Compound	Space group	System	Method	Remark	Result
FeCuOS	Pm	-	BLYP	-	calculated electronic band gap 0.0 eV
Cr8KO13	R-3	-	PBE+U	-	atomic volume 11 Å³ per atom
TaNbMo2Al12	Pmmm	+1.5% biaxial strain in the (001) plane	PBEsol	-	electronic density of states near the Fermi level (within about 0.4 eV) 0.413 states/eV per atom; energy difference ΔE with respect to the unstrained lattice 6.495 meV atom⁻¹; ⟨σ∥⟩ (tension positive) 4.450 GPa
BiSbS3	R3m	uniaxial strain ∥ [1-100]: -1.5%	PBE+D3(BJ)	-	lattice parameter a 3.904 Å; c lattice constant 27.39 Å; volumetric mass density 5.825 g/cc; mean nearest-neighbour distance 2.722 Å; shortest S nearest-neighbour distance 2.654 Å; maximum first-shell bond length around sulfur 2.949 Å
Sn3TiS8	R-3m	-	PBEsol	doubtful: it includes the strain energy of another functional's geometry	heat of formation -0.6 eV per atom
MoSSe	-	isolated sheet	r2SCAN+rVV10	doubtful	electron affinity 4.6 eV
LiZr2NiIn	Cmmm	+0.5% biaxial strain in the (001) plane	LDA	-	atomic volume 17 Å³ per atom
SnCdO2	P4mm	-	PBE+D3(BJ)	-	electron effective mass 0.36 m₀
ordered Hf0.5Zr0.5Si0.5Ge0.5	Pm	biaxially strained by -1% in the (001) plane	PBEsol	-	electronic density of states near the Fermi level (within about 0.2 eV) 0.296 states/eV per atom; energy difference ΔE with respect to the unstrained lattice 2.874 meV atom⁻¹; ⟨σ∥⟩ (tension positive) -2.544 GPa
InF	Fm-3m	-	r2SCAN+rVV10	-	electron effective mass 0.17 m₀
FeBi2ScO6	R3	[11-20]–[0001] shear strain: +2.25%	LDA+U	not the ground state	total magnetic moment per atom 0.5 μB/atom
sinoite (Si2N2O)	-	-	GW (G0W0 from PBE)	-	calculated electronic band gap 7.1 eV